First-principles data

At the r2SCAN level, Y3Ga2SnGe (Cm) shows a heat of formation of -0.82 eV atom⁻¹.

According to r2SCAN, MgY6Ru5 (Immm) has a heat of formation of -0.30 eV atom⁻¹.